Computed values

Compound & Symmetry & System & Theory & Remark & Result \\
\hline
ion-pair production in the gas phase (e + COBr2 → COBr⁺ + Br⁻ + e) & - & - & PBE0-D3(BJ)//ωB97X-D3(BJ) & not checked against measurements & thermochemical threshold energy at 0 K 7.60 eV \\
perovskite-phase SrTiO3 with 1 lanthanum and 1 lithium co-substituted for strontium in every 4 formula units & - & T = 0 K, single domain, strain fixed at the zero-stress geometry, most favorable configuration found, SG Cm, pseudocubic a ≤ b ≤ c & r2SCAN+rVV10 with PBEsol's Born charges and ε∞ & this method missed its lab check; the cell is polar, so this may be a frozen ferroelectric's response; omits the quantum motion that keeps real SrTiO3 non-polar & permittivity between fields of ±1 MV/cm (along a) 77.7; polarization induced by 1 MV/cm (along a) 6.79 μC/cm²; energy density stored at 1 MV/cm (along a) 3.33 J/cm³ \\
amorphous InGaZnO4 of low density (4.75 g/cm³) & - & O atom (bonded to 1 In and 2 Zn at 1.92 to 2.05 Å), defect-free, quenched sample 4 & r2SCAN with semicore states & such values missed their lab check; a learned potential made the glass & quadrupole coupling C_Q of ¹⁷O 3.21 MHz \\
adsorbed SiFN(CH3)2 on the Si-terminated (011) facet of PtSi (axes chosen so that b < a < c) & - & - & rev-vdW-DF2 & - & net Bader charge on the adsorbate 0.46 e; work function change on adsorption (one adsorbate per 1.58 nm²) -0.62 eV; highest harmonic wavenumber of the adsorbate 3035 cm-1 \\
electron-induced dipolar dissociation of gaseous Mo(O)HCl into O⁻ and rearranged MoHCl⁺ & - & - & ωB97M-V//ωB97X-D3(BJ) & not checked against measurements; unsure, as CCSD(T) disagrees & thermochemical threshold energy at 0 K 13.10 eV \\
reaction 8/3 CoAl(s) + Co(CO)4(g) → 4/3 Al2O3(s) + 11/3 Co(s) + 4 C(s) & - & - & optB88-vdW//rev-vdW-DF2 & this method missed its lab check, putting depositions too far uphill & electronic reaction energy -13.79 eV; reaction free energy with each gas at 1 bar (200 °C) -11.92 eV; reaction free energy with each gas at 1 bar (300 °C) -11.55 eV; reaction free energy with each gas at 1 bar (400 °C) -11.17 eV \\
Zr2Ga & I4/mcm & at the r2SCAN equilibrium geometry & r2SCAN + spin-orbit coupling + Boltzmann transport with a constant mean free path & not checked against measurements & transverse orbital magnetoresistance Δρ/ρ (averaged over three axes, with field times mean free path at 100 T nm) 3.1 %; transverse orbital magnetoresistance Δρ/ρ (averaged over three axes, with field times mean free path at 1000 T nm) 59 %; longitudinal orbital magnetoresistance Δρ/ρ (averaged over three axes, with field times mean free path at 100 T nm) 1.4 %; longitudinal orbital magnetoresistance Δρ/ρ (averaged over three axes, with field times mean free path at 1000 T nm) 22 % \\
L12 Pt3Ag & Pm-3m & - & HSE06 hybrid DFT & not checked against measurements & ballistic conductance per area (across the (001) plane) 1.03 ×10¹⁵ S/m²; ballistic conductance per area (across the (110) plane) 1.03 ×10¹⁵ S/m²; ballistic conductance per area (across the (111) plane) 1.01 ×10¹⁵ S/m²; ballistic conductance per area (mean over all planes) 1.04 ×10¹⁵ S/m² \\